PBEsol predicts that the (11-20) surface of wurtzite HgS (P63mc) (4.2 Å film) has a VBM depth below vacuum of 5.64 eV. In experiments on HgS (phase not stated), the ionisation energy is 5.9 eV (photoelectric threshold). rev-vdW-DF2 gives a FePtSi₂(001) slab (P2₁, #4) (4.7 Å thick layer) (remark: doubtful) a VBM depth below vacuum of 5.23 eV. HSE06 predicts that an YSc₂N₃(010) slab (Immm, #71) (9.4 Å thick layer) has a VBM depth below vacuum of 3.90 eV. PBE+D3 predicts that a Li₃Sb(11-20) slab (P6₃/mmc, #194) (6.8 Å thick layer) has a VBM depth below vacuum of 4.19 eV. Measurements on Li3Sb (α, Na3As type, P63/mmc) find an ionisation energy of 3.9 eV (photoemissive threshold). HSE06 predicts that an Al₅P₂As₃(100) slab (I-4m2, #119) (7.9 Å thick layer) has a VBM depth below vacuum of 5.93 eV. PBE0@PBE predicts that the (110) surface of zinc-blende CdSe (F-43m) (4.3 Å film) has a VBM depth below vacuum of 6.65 eV. As measured, CdSe (wurtzite, P63mc) has an ionisation energy of 6.62 eV ((110) face, photothreshold). HSE06 predicts that the (11-20) surface of B2AsSb (R3m) (7.0 Å film) has a VBM depth below vacuum of 5.42 eV. optB88-vdW gives a two-dimensional crystal of PtS₂ (P-3m1, #164) (2-layer slab) a VBM depth below vacuum of 5.70 eV. PBEsol predicts that the (11-20) surface of GaAl3O6 (R-3) (9.7 Å film) has a VBM depth below vacuum of 7.40 eV. PBE gives the (11-20) surface of MgZn2O3 (P3m1) (8.2 Å film) a VBM depth below vacuum of 5.62 eV. PBE gives the (111) surface of Na2Te (Fm-3m) (8.4 Å film) a VBM depth below vacuum of 4.15 eV. BLYP predicts that a TiS(11-20) slab (P-6m2, #187) (6.5 Å thick layer) has a VBM depth below vacuum of 3.62 eV.